DFT results

[r²SCAN] θ-TaN, single copper impurity atom: dilute heat of solution of Cu = 2.68 eV, enthalpy of solution of Cu at saturation = 2.68 eV, volume change per Cu solute atom = -1.8 Å³, excess of the dissolution enthalpy at saturation over its element-referenced value = 0.00 eV
[r²SCAN] AlB2-type ZrB2 (P6/mmm), single copper impurity atom: dilute heat of solution of Cu = 0.87 eV, enthalpy of solution of Cu at saturation = 1.14 eV, volume change per Cu solute atom = 9.1 Å³, excess of the dissolution enthalpy at saturation over its element-referenced value = 0.27 eV
[r²SCAN] κ-AlCo3C (Pm-3m), single copper impurity atom: dilute heat of solution of Cu = 0.80 eV, enthalpy of solution of Cu at saturation = 0.80 eV, volume change per Cu solute atom = -0.3 Å³, excess of the dissolution enthalpy at saturation over its element-referenced value = 0.00 eV
[r²SCAN] filled β-Mn-type Re2Mo3C, single copper impurity atom: dilute heat of solution of Cu = 0.21 eV, enthalpy of solution of Cu at saturation = 0.21 eV, volume change per Cu solute atom = -3.3 Å³, excess of the dissolution enthalpy at saturation over its element-referenced value = 0.00 eV
[r²SCAN] Zr5C4N (R-3m), single copper impurity atom: dilute heat of solution of Cu = 1.65 eV, enthalpy of solution of Cu at saturation = 1.73 eV, volume change per Cu solute atom = 10.4 Å³, excess of the dissolution enthalpy at saturation over its element-referenced value = 0.07 eV
[r²SCAN] Re5B6 (P63/mmc), single copper impurity atom: dilute heat of solution of Cu = 3.11 eV, enthalpy of solution of Cu at saturation = 3.11 eV, volume change per Cu solute atom = -0.6 Å³, excess of the dissolution enthalpy at saturation over its element-referenced value = 0.00 eV
[r²SCAN] W2B3 (P63/mmc), dilute Cu solute: dilute heat of solution of Cu = 1.59 eV, enthalpy of solution of Cu at saturation = 1.59 eV, volume change per Cu solute atom = -2.0 Å³, excess of the dissolution enthalpy at saturation over its element-referenced value = 0.00 eV
[r²SCAN] GaCo4Fe7 (P-1), single copper impurity atom: dilute heat of solution of Cu = 0.43 eV, enthalpy of solution of Cu at saturation = 0.48 eV, volume change per Cu solute atom = 0.9 Å³, excess of the dissolution enthalpy at saturation over its element-referenced value = 0.06 eV
[r²SCAN] NbTaTi2HfC5 (Cm), single copper impurity atom: dilute heat of solution of Cu = 2.88 eV, enthalpy of solution of Cu at saturation = 2.88 eV, volume change per Cu solute atom = 8.6 Å³, excess of the dissolution enthalpy at saturation over its element-referenced value = 0.00 eV
[r²SCAN] Co2CrV (Fm-3m), single copper impurity atom: dilute heat of solution of Cu = 0.38 eV, enthalpy of solution of Cu at saturation = 0.38 eV, volume change per Cu solute atom = -2.1 Å³, excess of the dissolution enthalpy at saturation over its element-referenced value = 0.00 eV
[r²SCAN] ScZrW2MoC5 (P63mc), dilute Cu solute: dilute heat of solution of Cu = 1.94 eV, enthalpy of solution of Cu at saturation = 1.94 eV, volume change per Cu solute atom = 9.3 Å³, excess of the dissolution enthalpy at saturation over its element-referenced value = 0.00 eV
[r²SCAN] Co2FeSi (Fm-3m), dilute Cu solute: dilute heat of solution of Cu = -0.02 eV, enthalpy of solution of Cu at saturation = -0.02 eV, volume change per Cu solute atom = -3.4 Å³, excess of the dissolution enthalpy at saturation over its element-referenced value = 0.00 eV